First-principles data

crystal, space group, case, theory, remark, result
homogeneous gas-phase protolytic reaction between SiHFI2 and HF producing SiF2I2 and H2, -, -, transition-state theory with Eckart tunneling on ωB97M-V//ωB97X-D3(BJ), this method missed its lab check on rates, "log10 per-collision reaction probability (HPL, 100 °C) -22.1; log10 per-collision reaction probability (HPL, 200 °C) -18.4; log10 per-collision reaction probability (HPL, 300 °C) -15.9; log10 per-collision reaction probability (HPL, 400 °C) -14.2"
amorphous oxide of Ga and Zn in the atomic ratio 1:1, -, "Ga atom (bonded to 4 O; 3.61 Å from the defect) at interstitial H (charge -1; as H on metal; nearest metals Zn at 1.7 Å, Zn at 1.7 Å, Zn at 3.2 Å, Ga at 3.3 Å and Ga at 3.3 Å)", r²SCAN, such values missed their lab check; a learned potential made the glass; usually not the lowest form at this charge, nuclear quadrupole coupling constant C_Q of ⁷¹Ga -13.1 MHz; EFG asymmetry parameter η 0.65
alpha-Al2O3, -, "Li at the Al position, charge -2, C3 symmetry, atom: the defect's Li, with 6 O as neighbours", r²SCAN, -, on-site force constant along the stiffest axis (all other atoms fixed) 6.69 eV/Å²; middle eigenvalue of the on-site force-constant matrix with all other atoms held fixed 6.65 eV/Å²; lowest eigenvalue of the single-atom Hessian (all other atoms frozen) 4.17 eV/Å²
zinc-blende InP, F-43m, "S on P's site next to a vacancy of P, charge +1, spin 1/2, about C1 symmetry, nucleus: In with 2 P at 2.63 to 2.71 Å and 2 In at 3.22 to 3.23 Å, 3.22 Å from the atom with the most spin", PBEsol on HSE06 geometries, this charge is never the stable one; the isotropic part lacks core polarization, ¹¹⁵In isotropic hyperfine constant -85.1 MHz; b(¹¹⁵In) (A∥ = a + 2b) 54.4 MHz